Formula, System, Theory, Remark, "Molecular E_ads, negative for exothermic adsorption [eV]"
a-Al2O3 (7.2 OH/nm²), "WF6 adsorbed on a full inhibitor layer of (dimethylamino)trimethylsilane (bound by SiMe3(NMe2) + H* → SiC3H9* + C2H7N; 2.7 per nm²), 1.11 nm² supercell", HSE06-D3(BJ)//r²SCAN+rVV10, not checked against measurements; one patch of a glass that a learned potential made; the slab has a lower form, -0.46
clean (0001) facet of Ru, "tricarbonyl(trimethylenemethane)ruthenium adsorbed on a full inhibitor layer of CF3C2H4SH (bound by CF3C2H4SH → C3H4SF3* + ½ H2; 5.7 per nm²), less one molecule per cell,, 1.57 nm² supercell", r²SCAN+rVV10, not checked against measurements; the reference layer relaxed to a lower form, -0.70
clean (100) facet of Cu, "tetrakis(dimethylamido)hafnium adsorbed on a full inhibitor layer of butanethiol (bound by BuSH → C4H9S* + ½ H2; 5.9 per nm²), 1.01 nm² supercell", r²SCAN+rVV10, not checked against measurements, -0.71
pristine TiN(100), "MoCl5 adsorbed on a full inhibitor layer of butylsilane (bound by SiH3(nBu) → SiC4H11* + ½ H2; 5.6 per nm²), less one molecule per cell,, 1.78 nm² supercell", r²SCAN+rVV10, "not checked against measurements; the adsorbed precursor is ionized, so this holds only at about one per cell", -1.14
amorphous SiO2 with 4.1 OH per nm², "bis(N,N'-diisopropylacetamidinato)cobalt adsorbed on a full inhibitor layer of (dimethylamino)trimethylsilane (bound by SiMe3(NMe2) + H* → SiC3H9* + C2H7N; 2.8 per nm²), 1.45 nm² cell", r²SCAN+rVV10, not checked against measurements; one patch of a glass that a learned potential made; the slab has a lower form, -0.80
clean (110) facet of W, "WCl5 adsorbed on a full inhibitor layer of aniline (bound by aniline → C6H6N* + ½ H2; 2.7 per nm²), less one molecule per cell,, 1.48 nm² supercell", r²SCAN+rVV10, not checked against measurements, -5.02
"chlorinated m-HfO2(-111) (2.3 terminal Cl/nm², 6.9 bridging Cl/nm²)", "methoxo(methyl)bis(methylcyclopentadienyl)hafnium adsorbed, 1.31 nm² supercell", ωB97M-V//r²SCAN+rVV10, not checked against measurements; includes the strain of a crowded layer, -0.89
clean (110) facet of Mo, "MoF6 adsorbed on a full inhibitor layer of (dimethylamino)trimethylsilane (bound by SiMe3(NMe2) → SiC5H14N* + ½ H2; 2.0 per nm²), less one molecule per cell,, 1.54 nm² supercell", r²SCAN+rVV10, not checked against measurements, -4.02
a-Si3N4 with 4.3 NH2/nm² and 4.3 NH/nm², "bis(ethylcyclopentadienyl)ruthenium adsorbed on a full inhibitor layer of 1,2-ethanedithiol (bound by ethanedithiol + NH2* → C2H5S2* + NH3; 3.4 per nm²), 1.16 nm² supercell", ωB97M-V//r²SCAN+rVV10, not checked against measurements; crowded by its periodic images; one patch of a glass that a learned potential made; the reference layer relaxed to a lower form; the slab has a lower form, -0.89